DFT results

EAM (force field) gives orthorhombic FeAu5 (space group No. 65) (remark: not the ground state) a VRH shear modulus G of 39.92 GPa, a Hill Young's modulus E_H of 111.4 GPa, a Voigt-Reuss-Hill Poisson ratio ν_VRH of 0.396, a v_L (polycrystal) of 3.578 km/s, a polycrystalline transverse sound velocity of 1.488 km/s and a Θ_D (elastic) of 199.0 K.
PET-OMat-S (machine-learned potential) gives tetragonal NbCo4Ti5 (space group No. 123) a min. optical phonon freq. at Γ (imag. as negative) of 61.88 1/cm.
DFT (r2SCAN) gives CaRh3Sn2 (space group P6/mmm) a volume of 19.7 Å3/atom.
r²SCAN+SOC predicts that tetragonal MnIn2 (space group No. 123) has a net magnetization of 1.12 Bohr magnetons per atom.